First-principles data

At the GGA-PBEsol level, the band of the bend of OH bonded to Hf and Si (one mode per cell) at the reacting site before the step O-HfBr3* + NH3 → O-HfBr2(NH2)* + HBr (earlier: HfBr4 binds at O-H and loses Br as HBr) on α-cristobalite SiO2(101) with 4.9 single silanols per nm² (1.6 nm² cell) (remark: such values missed their lab check in r2SCAN+rVV10) shows an ω$_{harm}$ of 1151 cm^-1.
According to RPBE at r2SCAN's lattice, the S$_\text{N}$ defect in wurtzite GaN [P6$_3$mc, no. 186] (charge +1, C3v symmetry, local vibrational mode: the 2nd highest of 2, 2-fold degenerate, in a phonon gap) (remark: its lab check passed, but had no case like this) has a harmonic vibrational wavenumber of 400 cm^-1.
According to r2SCAN+rVV10, the band of the C-C stretch of CH bonded to two C (mixed with the bend of CH bonded to two C; the 3rd highest in wavenumber of 3 such; one mode per cell) at the reacting site after the step Si-H* + CoCp2 → Si-C5H5* + CoH(C5H5) on (2×1)-reconstructed Si(100) surface with each dimer atom capped by a single H (1.2 nm² cell) (remark: the product may have lower forms) has an ω$_{harm}$ of 1049 cm^-1.
At the r2SCAN+rVV10 level, the band of the C-H stretch of CH3 bonded to N (the lower in wavenumber of 2 such; one mode per cell) at the reacting site after the step SiMe3(NMe2) → SiMe3* + NMe2* on Mo(110), with half a layer of O in threefold hollows (2×1) (1.1 nm² cell) (remark: such values missed their lab check in r2SCAN+rVV10; the product may have lower forms) shows an ω$_{harm}$ of 2809 cm^-1, an anharmonic vibrational frequency in the Morse approximation of 2645 cm^-1 and a harmonic vibrational frequency upon H-to-D isotopic substitution of 2041 cm^-1.
At the r²SCAN level, La$_\text{Hf}$-H$_\text{i}$ in baddeleyite-type HfO$_2$ (charge 0, C1 symmetry, local vibrational mode: the 2nd highest of 2, a bend or wag of H across its bond to O) shows a harmonic vibrational wavenumber of 948 cm^-1 and a harmonic vibrational frequency with ¹⁸O substituted for ¹⁶O at an O site 0.98 Å from the defect H atom of 945 cm^-1.
According to PBEsol at r2SCAN's lattice, Be$_\text{Ga}$-v$_\text{Ga}$ in zincblende GaAs [F$\bar{4}$3m, no. 216] (charge -1, Cs symmetry, local vibrational mode: the 2nd highest of 3) (remark: the ground state's spin is unsure) has a vibrational wavenumber in the harmonic approximation using a cell with 64 sites and a single k point of 387 cm^-1.
According to GGA-PBEsol, the band of the antisymmetric N-H stretch of hydrogen-bonded NH2 bonded to Hf and Si (one mode per cell) at the reacting site after the step N-H* + HfCl4 → N-HfCl3* + HCl on β-Si3N4(0001) with 6.0 NH2 and 6.0 NH per nm² (1.5 nm² cell) (remark: such values missed their lab check in r2SCAN+rVV10; the product may have lower forms) has an ω$_{harm}$ of 3321 cm^-1.
According to r2SCAN+rVV10, the band of the antisymmetric Mo-Cl stretch of Cl bonded to Ir and Mo (one mode per cell) at the reacting site after the step MoOCl4 → MoOCl3* + Cl* on uncovered (111) face of iridium (1.0 nm² cell) (remark: such values missed their lab check in r2SCAN+rVV10; the product may have lower forms) has an ω$_{harm}$ of 308 cm^-1.
At the RPBE at r2SCAN's lattice level, N$_\text{O}$-N$_\text{O}$ in rutile GeO$_2$ [P4$_2$/mnm, no. 136] (charge -1, C1 symmetry, local vibrational mode: the 2nd highest of 2, mainly a stretch of Ge-N) (remark: its lab check passed, but had no case like this; may lie within the host's longitudinal optical band) shows a harmonic vibrational wavenumber of 909 cm^-1.
At the r2SCAN+rVV10 level, the band of the O-H stretch of OH bonded to Ga (one mode per cell) at the reacting site before the step O-H* + O-Si(SiCl3)Cl2* → (O)2Si(SiCl3)Cl* + HCl (earlier: Si2Cl6 binds at O-H and loses Cl as HCl; SiCl3 = trichlorosilyl) on amorphous InGaZnO$_4$ surface carrying 6.9 × 10¹⁴ OH/cm² (1.2 nm² cell) (remark: such values missed their lab check in r2SCAN+rVV10; one small patch, and a learned potential made the glass) shows an ω$_{harm}$ of 3793 cm^-1, an anharmonic vibrational frequency in the Morse approximation of 3607 cm^-1 and a harmonic vibrational frequency upon H-to-D isotopic substitution of 2762 cm^-1.